Crystal	Case	Method	Remark	Defect-induced Si 2p BE shift without final-state effects (mean of 2 atoms 3.4 Å from the defect center) [eV]	Initial-state O 1s binding energy shift due to the defect, for a single atom 3.7 Å from the defect centre [eV]	Defect-induced Si 2p BE shift without final-state effects (mean of 2 atoms 3.8 Å from the defect center) [eV]	Defect-induced Si 2p BE shift without final-state effects (mean of 3 atoms 4.0 Å from the defect center) [eV]	Defect-induced Si 2p BE shift without final-state effects (mean of 3 atoms 4.1 Å from the defect center) [eV]
SiO<sub>2</sub>/Si(001) (model 3)	Si dangling bond (backed by three Si) (charge 0; spin moment 1 μB; 0.9 Å into the Si from the interface; nearest its centre are Si at 0.0 Å, Si at 2.3 Å and Si at 2.4 Å) in a stack	PBEsol on HSE06 geometries	atoms' shifts narrowly missed their lab check; one small model of the interface	0.03	0.02	0.01	0.00	0.00